Computed values

r2SCAN+rVV10 gives monoclinic (P21/c) ZrO2 with Se on 1.56% of the anion sites (stress-free, Zr32O63Se cell) (remark: not checked against measurements) a relative energy with respect to the ferroelectric Pca2_1 phase of -41.7 meV per formula unit.
r2SCAN predicts that non-polar orthorhombic (Pbcn) HfO2 with Gd on 12.5% of the cation sites and F on 6.25% of the anion sites (stress-free, one quasi-random Hf28Gd4O60F4 cell) (remark: not checked against measurements) has a relative energy with respect to the ferroelectric Pca2_1 phase of 29.3 meV per formula unit.
r2SCAN gives antipolar o-Hf<sub>0.5</sub>Zr<sub>0.5</sub>O<sub>2</sub> (Pbca) doped with 6.25 cat.% Al and with Cl on 3.12% of the anion sites (zero stress, one Hf<sub>15</sub>Zr<sub>15</sub>Al<sub>2</sub>O<sub>62</sub>Cl<sub>2</sub> special quasirandom structure (SQS)) (remark: not checked against measurements) a relative energy with respect to the ferroelectric Pca2_1 phase of 12.5 meV per formula unit.
r2SCAN+rVV10 gives Si-Ti co-doped m-HfO<sub>2</sub> (P21/c), 3.12 cat% Si and 3.12 cat% Ti (zero stress, one Hf<sub>30</sub>SiTiO<sub>64</sub> special quasirandom structure (SQS)) (remark: not checked against measurements) a relative energy with respect to the ferroelectric Pca2_1 phase of -44.6 meV per formula unit.
r2SCAN predicts that antipolar orthorhombic (Pbca) HfO2 with Sr on 6.25% of the cation sites and Mo on 6.25% of the cation sites (stress-free, one quasi-random Hf28Sr2Mo2O64 cell) (remark: not checked against measurements) has a relative energy with respect to the ferroelectric Pca2_1 phase of -9.3 meV per formula unit.
r2SCAN+rVV10 gives Hf<sub>0.25</sub>Zr<sub>0.75</sub>O<sub>2</sub> with the monoclinic P21/c structure, Ga acceptors on 6.25% of the cation sublattice, O-site vacancies (1.56%) providing charge compensation (zero stress, one Zr<sub>23</sub>Hf<sub>7</sub>Ga<sub>2</sub>O<sub>63</sub> special quasirandom structure (SQS)) (remark: not checked against measurements) a relative energy with respect to the ferroelectric Pca2_1 phase of -31.5 meV per formula unit.
r2SCAN predicts that non-polar orthorhombic (Pbcn) HfO2 with C on 3.12% of the anion sites and compensating vacancies on 3.12% of the O sites (variable-cell relaxation to zero stress, Hf<sub>32</sub>C<sub>2</sub>O<sub>60</sub> supercell) (remark: not checked against measurements) has a relative energy with respect to the ferroelectric Pca2_1 phase of 56.6 meV per formula unit.
r2SCAN+rVV10 gives (Ga, V)-codoped t-ZrO<sub>2</sub> (P42/nmc) with dopants on 9.38% and 9.38% of cation sites, respectively (zero stress, one Zr<sub>26</sub>Ga<sub>3</sub>V<sub>3</sub>O<sub>64</sub> special quasirandom structure (SQS)) (remark: this method missed its lab check; the polar phase is strongly distorted; the tetragonal cell is distorted, and is tetragonal only on average) a relative energy with respect to the ferroelectric Pca2_1 phase of -44.7 meV per formula unit.
HSE06 on r2SCAN+rVV10 geometries gives non-polar orthorhombic (Pbcn) Hf0.75Zr0.25O2 with Ga on 12.5% of the cation sites and compensating vacancies on 3.12% of the O sites (stress-free, one quasi-random Hf21Zr7Ga4O62 cell) (remark: not checked against measurements) a relative energy with respect to the ferroelectric Pca2_1 phase of 11.4 meV per formula unit.
PBEsol gives tetragonal (P42/nmc) Hf0.5Zr0.5O2 with C on 3.12% of the anion sites and compensating vacancies on 3.12% of the O sites (stress-free, one quasi-random Hf16Zr16C2O60 cell) (remark: the same calculation in r2SCAN+rVV10 missed its lab check) a relative energy with respect to the ferroelectric Pca2_1 phase of 3.7 meV per formula unit.
r2SCAN predicts that scandium and vanadium co-doped ZrO<sub>2</sub>, antipolar orthorhombic phase (Pbca), at 6.25% and 6.25% of cation sites, respectively (zero stress, one Zr<sub>28</sub>Sc<sub>2</sub>V<sub>2</sub>O<sub>64</sub> special quasirandom structure (SQS)) (remark: not checked against measurements) has a relative energy with respect to the ferroelectric Pca2_1 phase of 14.6 meV per formula unit.
PBEsol gives a Pbcn-phase Hf<sub>0.5</sub>Zr<sub>0.5</sub>O<sub>2</sub> supercell with substitutional doping of 3.12 Sc per 100 cations and 1.56 F per 100 anions (zero stress, one Zr<sub>16</sub>Hf<sub>15</sub>ScO<sub>63</sub>F special quasirandom structure (SQS)) (remark: not checked against measurements) a relative energy with respect to the ferroelectric Pca2_1 phase of 88.6 meV per formula unit.
r2SCAN+rVV10 predicts that tetragonal P42/nmc ZrO<sub>2</sub> with Sc substituting 3.12% of the cation sites and Cl substituting 1.56% of the anion sites (zero stress, one Zr<sub>31</sub>ScO<sub>63</sub>Cl special quasirandom structure (SQS)) (remark: this method missed its lab check) has a relative energy with respect to the ferroelectric Pca2_1 phase of 39.2 meV per formula unit.